YIr4B4 [P42/n], S-on-B substitution (S_B), 1 in 16 by PBEsol → substitution energy 0.9 eV
Ta3Mn [P4/mmm], vanadium-on-Ta substitution (13-fold site), 1 in 24 by PBEsol → substitution energy 0.2 eV
V3Mo8 [C2/m], Cr-on-vanadium substitution (Cr_V) (site 2 of 2), 1 in 9 by HSE06 (remark: doubtful: it includes the strain energy of another functional's geometry) → substitution energy 1.6 eV
BaCaZnSe3 [Cmcm], Sr-on-Ba substitution (Sr_Ba), 1 in 6 by SevenNet-0 (machine-learned potential) → substitution energy 0.3 eV
Ba2ScBiO6 [Fm-3m], Sb-on-Bi substitution (Sb_Bi), 1 in 4 by SevenNet-0 (machine-learned potential) → substitution energy -2.4 eV
BaLa2Co [R3m], Ru-on-Co substitution (Ru_Co), 1 in 7 by PBEsol → substitution energy -0.3 eV
Sc4SiAsS2 [P2/m], Al-on-Si substitution (Al_Si), 1 in 4 by r²SCAN+SOC → substitution energy 1.8 eV
Zr3O [P6322], Cl-on-O substitution (Cl_O), 1 in 6 by HSE06 → substitution energy 4.3 eV
Ti2Ir9Co [P4/mmm], Ru substituting for Ir (site 1 of 4), 1 in 36 by PBEsol (remark: not the ground state) → substitution energy 0.2 eV
Zr3Ti3Ge2Si [P31m], Sb-on-Ge substitution (Sb_Ge), 1 in 12 by PET-OMat-S (machine-learned potential) → substitution energy 0.2 eV
AgCd2GaS2Se2 [Cm], Te-on-Se substitution (Te_Se) (next to 3 Cd and 1 Ga), 1 in 8 by PBEsol → substitution energy 0.6 eV
Nb5Se4 [I4/m], Ni-on-Nb substitution (Ni_Nb) (7-fold site), 1 in 15 by r²SCAN+rVV10 (remark: doubtful: it includes the strain energy of another functional's geometry) → substitution energy 1.0 eV
Sr4GaSi3 [Pmm2], Pb substituting for Ga, 1 in 4 by PET-OMat-S (machine-learned potential) → substitution energy 0.1 eV
Hf5RuZn4 [P4/mmm], Zr-on-Hf substitution (Zr_Hf) (site 1 of 3), 1 in 20 by MACE-MPA-0 (machine-learned potential) → substitution energy -0.2 eV
Y4PtAl3 [Pmm2], Cu-on-Pt substitution (Cu_Pt), 1 in 4 by HSE06 → substitution energy 2.4 eV
CuAu-ordered CuInS2 [P-4m2], Cr substituting for In, 1 in 8 by r²SCAN+rVV10 → substitution energy 0.4 eV